Simulation summary

compound	space group	theory	me* [m_0]
KNa4I5	#139	PBEsol	0.28